r²SCAN predicts that ScPt8P2 (C2/m) has a density of 15.68 g cm⁻³, a cohesive energy of the solid of 5.74 eV per atom and a density of states at the Fermi energy of 0.351 per eV per atom.